DFT results

r2SCAN+rVV10 gives HCl adsorbed on bare tetragonal SrTiO3(001), TiO2-ended (coverage 0.83 per nm², intact) (remark: the real surface's reconstruction is left out; at best metastable, as a reacted form is lower in r2SCAN+rVV10) a d_min(Cl_ads···Ti_surf), nonbonded of 3.91 Å and a largest change in Cl-H bond length on adsorption of 0.003 Å.
r2SCAN+rVV10 gives SiH2Cl2 on fluorinated anatase TiO2(101) (5.2 terminal and 5.2 bridging F per nm²) (coverage 0.86 per nm², intact) a d_min(Cl_ads···Ti_surf), nonbonded of 4.13 Å, a largest change in Si-Cl bond length on adsorption of 0.006 Å and a largest change in Si-H bond length on adsorption of -0.003 Å.